Calculated properties

## LaSbTe in P4/nmm, (100) surface, 10.9 Å film
DFT-LDA results
electron work function: 4.54 eV

## (010)-oriented monoclinic Ta₂Nb₂CN₃ surface in C2/m, 7.5 Å film
DFT (PBE) results
electron work function: 4.13 eV

## (112̄0)-oriented WC-type niobium mononitride surface, 13.2 Å film
DFT-LDA results
electron work function: 4.33 eV
experiment: NbN (phase not stated): work function = 3.92 eV

## (001)-oriented B20-type manganese monogermanide surface, 9.4 Å film
DFT-LDA results
electron work function: 4.55 eV